Calculated properties

cubic tungsten trioxide by r2SCAN meta-GGA → calculated E_g 0.94 eV; vs measured: WO3 (P21/c): band gap 2.7 eV
O4Sr2Zr [Pbam] by DFT (PBEsol) → calculated smallest direct gap 3.540 eV